{"compound": "C12H12F4O8Zn(101) surface", "space_group": "P-1", "system": "H (out of HF) termination above H, a half-occupied layer of H2C2O2, F (out of HF) and H2CF, from the bulk band edges", "method": "r2SCAN+rVV10", "E_vac − E_VBM [eV]": 5.85}
{"compound": "C14H20CuN4O12Zn(100) surface", "space_group": "P-1", "system": "O termination above H and HO", "method": "r2SCAN+rVV10", "isotropic surface stress f (tensile positive) [N/m]": 0.1}